Simulation summary

PBE+D4 predicts that GaNaK2P2 [Ibam] (-3% strain applied along the [010] axis) (remark: doubtful) has a hole effective mass (harmonic mean over directions) of 0.523 m₀.

GLLB-SC predicts that In2AlN3 [Cmc21] has a hole effective mass (harmonic mean over directions) of 0.432 m₀.